DFT results

Q: What does optB86b-vdW on r2SCAN geometries give for a Sn interstitial defect in MoN (space group Pnma) (remark: not checked against measurements; the perfect host can distort, which makes this less sure; it pushes an atom of Mo off its site)?
A: The dissolution energy of Sn, referenced to bulk Sn is 10.90 eV.

Q: What does DFT-HSE06 give for an Y-on-Zr substitution complexed with a vacant O site in monoclinic ZrO2 (space group P21/c) (charge 0, spin 1/2, on the O site with 3 Zr at a mean 2.09 Å, about C1 symmetry, nucleus: Zr with 6 O at 2.04 to 2.26 Å, with the most spin)?
A: The net unpaired spin inside the atomic Voronoi polyhedron is 0.307 electrons, the s contribution to the site's PAW-sphere spin magnetisation is 0.025 electrons, the p-projected spin magnetization within the atom's PAW sphere is 0.008 electrons, the atomic d spin population ρd (PAW sphere) is 0.112 electrons and the f-orbital spin population in the atom's PAW sphere is 0.001 electrons.